Computed values

ωB97M-V//ωB97X-D3(BJ) run on I⁺ fragment ion production via e⁻ + NH2I → NH2 + I⁺ + 2e⁻ in the gas phase (remark: not checked against measurements) finished: thermodynamic threshold (T = 0 K) = 12.08 eV
r2SCAN+rVV10 run on hydroxylated m-HfO2(-111) with 2.3 terminal and 2.3 bridging OH groups per nm², band of the O-H stretch of OH bonded to Hf (one mode per cell) at the reacting site before the step O-H* + HfCl4 → O-HfCl3* + HCl, cell area 1.3 nm² (remark: such values missed their lab check in r2SCAN+rVV10) finished: wave number (harmonic) = 3811 cm⁻¹, Morse-corrected vibrational frequency = 3625 cm⁻¹, harmonic vibrational frequency upon H-to-D isotopic substitution = 2774 cm⁻¹
r2SCAN+rVV10//rev-vdW-DF2 run on the reaction Al(N(CH3)2)3* + CoCl2* → Al(N(CH3)2)3Cl* + CoCl* on Al/Co-terminated CoAl(110) (remark: this method puts whole depositions too far uphill; the energy of spin polarization is rev-vdW-DF2's; the program warned about an electronic state; the slab's lower magnetic state isn't used) finished: Δ_rE for separately adsorbed species = -0.02 eV
rev-vdW-DF2 run on CF on W(110) (remark: this method missed its lab check) finished: E_form (ref. CH4(g), HF(g), H2(g)) = 0.85 eV
r2SCAN ΔSCF on r2SCAN+rVV10 geometries run on clean Co(0001), surface Co atom (bonded to 9 Co, and to Hf of the adsorbate; 0.1 Å below the adsorbate-free surface's top heavy atom) beside the adsorbed product of the step HfCl4 → HfCl3* + Cl*, coverage 1.19 × 10¹⁴ cm⁻² (remark: its lab check passed, but had no case like this; its calibration, in a metal, may not carry over; the product may have lower forms; about the mean of a spin-split line) finished: Co 2p3/2 binding energy (referenced to the Fermi level, calibrated to one measured line) = 778.53 eV
PBEsol + defect scattering theory run on Al3Hf (I4/mmm), Hf on Al's site, the 4d Al site, D022 structure (remark: not checked against measurements) finished: direction-averaged residual resistivity per atomic percent in the dilute limit = 34.0 μΩ cm per at.%
B2GP-PLYP-D3(BJ)//ωB97X-D3(BJ) run on gas-phase dissociative electron attachment e⁻ + acac → CH3CCHC(O)CH3⁻ + O, parent molecule: the neutral radical of the acetylacetonato ligand (remark: not checked against measurements) finished: thermodynamic threshold (T = 0 K) = 3.90 eV
DFT (PBEsol) run on otherwise hydrogen-covered silicon (110) face, band of the bend of SiH bonded to Ge and two Si (2 modes per cell) at the reacting site before the step SiH4(g) → SiH3* + H* (at two bonded surface atoms (bare Ge and bare Ge)), cell area 1.3 nm² (remark: not checked against measurements) finished: infrared band strength per cell for out-of-plane polarisation = 0.9 km/mol
r2SCAN meta-GGA run on Si2CN4 (#41), arsenic replacing silicon finished: unpaired electron count at charge +1 = 0.0, unpaired electron count at charge 0 = 1, unpaired electron count at charge -1 = 0.0
ωB97M-V/SMD//B3LYP-D4 with 12 explicit outer waters plus a DLPNO-CCSD(T) correction found without them run on aqueous half-reaction [Au(OH)(H2O)3]²⁺ + 2 e⁻ ⇌ [Au(OH)(H2O)] + 2 H2O (remark: the method's mean absolute error on like measurements is 0.09 V) finished: E° vs SHE = 1.27 V
r2SCAN meta-GGA run on MoP (#187), hydrogen interstitial defect, most stable position, H coordination: 3 Mo, H source: H2(g) (remark: not checked against measurements) finished: E_sol (no ZPE) = 0.50 eV, ZPE-corrected solution energy = 0.57 eV
ωB97M-V//ωB97X-D3(BJ) run on gas-phase ion-pair formation e⁻ + AlMe2Cl → AlMeCl⁺ + CH3⁻ + e⁻ (remark: not checked against measurements) finished: thermodynamic threshold (T = 0 K) = 10.40 eV